Simulation summary

When a sheet of MoSTe [P63mc] (1 layer) is calculated with LDA (remark: doubtful), the electron affinity (EA) is 3.58 eV.